| crystal | space group | functional | formation energy [eV/atom] |
|---|---|---|---|
| Mn2Fe3Pd | C2/m | MACE-MPA-0 (machine-learned potential) | 0.08 |